First-principles data

Formula, Space group, Method, Remark, Incompressibility [GPa]
RbZnGaBr6, "P312, #149", PET-OMAD-S (machine-learned potential), -, 17
GaAlSe3, Cc, PET-OMAD-S (machine-learned potential), -, 31
NaBeSb, P-6m2, DFT-PBEsol, -, 36
MgGa2S3Te, "P1, #1", DFT-PBEsol, -, 38
CdSc2ZrO, "P4/mmm, #123", DFT-HSE06, -, 116
CoNi2IrAl4, "Pmmm, #47", DFT-PBEsol, -, 195
Zr3VIn2C2, "P3m1, #156", DFT-PBEsol, -, 133
Nb4Pd, "C2/m, #12", MACE-MPA-0 (machine-learned potential), -, 192
Ag2PbS3, Cmc21, DFT-r2SCAN, -, 52
Sn2PbSiO8, "Cmmm, #65", PET-MAD-S 1.6+D3(BJ) (machine-learned potential), -, 208
VWP2, "Pmc21, #26", PET-MAD-S 1.6 (machine-learned potential), -, 171
HfZrMoAu, "P4mm, #99", SevenNet-0 (machine-learned potential), doubtful: it relaxed to a cell whose proportions differ from the given one's by over 8%, 162